Simulation summary

- low-density non-crystalline InGaZnO4 (mass density 5.24 g/cm³), O atom (bonded to 1 Ga and 2 Zn; 3.37 Å from the defect) at an O vacancy (charge 0; the missing O was bonded to 2 In and 2 Zn; nearest metals In at 2.1 Å, In at 2.1 Å, Zn at 2.5 Å, Zn at 2.6 Å and Ga at 3.7 Å): LAK on r2SCAN geometries (remark: such values missed their lab check; a learned potential made the glass; includes a lasting rearrangement of the glass) quadrupole coupling C_Q of ¹⁷O 4.48 MHz
- an O vacancy in amorphous In-Ga-Zn oxide (In:Ga:Zn = 2:1:1), 171-atom sample no. 8: HSE06 (relaxed in HSE06) + transition-state theory with r2SCAN prefactors (remark: a learned potential made the glass; not checked against measurements) log10 of the defect's diffusivity in cm²/s (charge +2, at 100 °C) -23.4, log10 of the defect's diffusivity in cm²/s (charge +2, at 200 °C) -18.9, log10 of the defect's diffusivity in cm²/s (charge +2, at 300 °C) -16.0, log10 of the defect's diffusivity in cm²/s (charge +2, at 400 °C) -13.9
- substitutional N on the O site in amorphous Ga-Zn-O (Ga:Zn = 1:5), O site originally coordinated by four Zn atoms at 1.90, 1.95, 1.99 and 2.06 Å: HSE06 (relaxed in HSE06) (remark: a learned potential made the glass; not checked against measurements, and a related check on crystals missed; one site in one model) reaction energy of filling the O vacancy (negative if favourable) (from ½N2, charge 0 when empty and -1 when filled, Fermi level at the conduction band minimum) -0.13 eV, reaction energy of filling the O vacancy (negative if favourable) (from ½N2, charge +2 when empty and -1 when filled, Fermi level at the conduction band minimum) -0.76 eV
- hcp Zn (space group P63/mmc): PBEsol + Boltzmann transport phonon-limited resistivity at 373 K (along a) 6.64 μΩ cm, phonon-limited resistivity at 373 K (along c) 7.46 μΩ cm, phonon-limited resistivity at 373 K (averaged over directions) 6.89 μΩ cm
- amorphous HfO2 film surface with an areal OH density of 6.7/nm², reaction O-H* + Hf(NMe2)4 → O-Hf(NMe2)3* + HNMe2 (Hf(NMe2)4 = tetrakis(dimethylamido)hafnium) at a full inhibitor layer of trimethoxy(propyl)silane (bound by Si(nPr)(OMe)3 + H* → SiC5H13O2* + CH4O; 2.5 per nm²), in-plane cell area 1.19 nm², pressure of the gas 10 Pa: transition-state theory on optB88-vdW//r2SCAN+rVV10 (remark: not checked against measurements; an unconfirmed saddle; one patch of a glass that a learned potential made; with estimated vibrations) log10 of the net rate per site in s⁻¹, ignoring competing reactions (150 °C) -26.3, log10 of the net rate per site in s⁻¹, ignoring competing reactions (250 °C) -22.3, log10 of the net rate per site in s⁻¹, ignoring competing reactions (350 °C) -19.5
- excess Mo atom in non-crystalline Ga2O3, charge state 0, ground-state site in each structural model, averaged over models: DD-PBE0 on r2SCAN geometries (remark: not checked against measurements; a learned potential made the glass; charge or spin leaves the guest in some cells; an electronic state is unsure; this method may prefer other sites) solution energy (against a free Mo atom) -3.41 eV
- amorphous hydrogenated silicon carbonitride (a-SiCN:H) containing 39 at.% hydrogen (Si36N22C28H54 model), one H2 molecule, one cell's permeation bottleneck, transition state, inside a 12 Si/5 C/7 N ring, center 1.75 Å from the nearest original glass atom position, tightest contact 1.87 Å from H to H: r2SCAN+rVV10 (remark: the glass is a bond-switching model) Bader charge of the molecule -0.01 e, bond length in the molecule 0.735 Å, largest displacement of an atom of the glass 0.21 Å, strain energy of the glass 0.14 eV
- adsorbed CCN on Al/Ni-terminated NiAl(110): RPBE//rev-vdW-DF2 (remark: the same calculation in rev-vdW-DF2 missed its lab check) formation energy (against CH4(g), NH3(g) and H2(g)) 5.02 eV
- clean Si(001)-2×1, neutral Sn atom on Si's site, 2.36 nm² cell: RPBE//r2SCAN+rVV10 (remark: r2SCAN+rVV10 missed its lab check) segregation energy from the ninth atomic layer to the sixth atomic layer (negative if favourable) -0.02 eV
- bare (110)-oriented tungsten surface, surface W atom (bonded to H and 10 W, and to 2 C of the adsorbate; 0.1 Å above the adsorbate-free surface's top heavy atom) beside reacted EtI (split into C2H5 (on W) and I (on W)), coverage = 0.88/nm2: RPBE ΔSCF on r2SCAN+rVV10 geometries (remark: its lab check passed, but had no case like this; other products may be lower) core-level W 4f7/2 binding energy (from the Fermi level, calibrated to one measured line) 31.40 eV, core-level W 4f7/2 binding-energy shift (relative to the substrate's own line) 0.01 eV
- gas-phase reaction Pt(MeCp)Me3 + HF → PtMe3F + MeCpH: ωB97M-V//PBE0-D3(BJ) (remark: not checked against measurements; the saddle lies below the separated products; the barrier from the reactants' complex may be much higher) activation enthalpy at 298 K (one step, from separated reactants) 62.2 kJ/mol, Gibbs energy of activation at 298 K and 1 bar (one step, from separated reactants) 106 kJ/mol, Gibbs energy of activation at 500 K and 1 bar (one step, from separated reactants) 137 kJ/mol, Gibbs energy of activation at 700 K and 1 bar (one step, from separated reactants) 168 kJ/mol
- BuNH2 adsorbed on bare Cu2O(111), molecularly adsorbed at 0.81 per nm²: r2SCAN+rVV10 shortest bond from adsorbate N to surface Cu 1.92 Å, largest change in C-N bond length on adsorption 0.028 Å, largest change in C-C bond length on adsorption -0.013 Å
- RhAl (space group Pm-3m), oxygen trapped by the rhodium vacancy, O coordinated by 4 Al and 1 Rh: RPBE on rescaled r2SCAN geometries (remark: not checked against measurements) binding energy of interstitial O to the vacancy (positive if they attract, without zero-point energy) 2.13 eV, binding energy of interstitial O to the vacancy (positive if they attract, with zero-point energy from r2SCAN) 2.15 eV
- reaction Mo(CH2CHCH2)Cp(CO)2* + O* → Mo(CH2CHCH2)Cp(CO)* + CO2* on Mo(110): harmonic transition-state theory on optB88-vdW//rev-vdW-DF2 (remark: the same calculation in rev-vdW-DF2 missed its lab check on barriers) log10 of the forward rate constant in s⁻¹ (200 °C, per site at unit coverages) -6.5, log10 of the forward rate constant in s⁻¹ (300 °C, per site at unit coverages) -3.0, log10 of the forward rate constant in s⁻¹ (400 °C, per site at unit coverages) -0.6, log10 of the backward rate constant in s⁻¹ (300 °C, per site at unit coverages) 9.3
- single Cu atom adsorbed on the Ru(0001) surface at 1/4 ML N coverage: transition-state theory on r2SCAN+rVV10 with PBEsol's prefactor (remark: not checked against measurements; the slab's magnetism may be an artefact; the added element's arrangement is assumed; only a scale, as the barrier is under 3 kT) rate per path of hopping in the easiest direction (400 °C) 1.5e+11 s⁻¹
- Cl-terminated Si(001)-(2×1) with rebonded SB steps, reaction SiH4(g) + Cl* → H* + SiH3Cl(g) (exchange with a surface group; the two bonds swap partners) at a surface Si atom that is rebonded to a step, 4.73 nm² simulation cell: RPBE//r2SCAN+rVV10 (remark: not checked against measurements) activation barrier (from the adsorbed state) 1.84 eV, transition-state energy (relative to the separated reactants) 2.08 eV, reverse barrier (from the adsorbed products) 1.38 eV, overall barrier (largest rise from any state to a later one, desorption included) 2.08 eV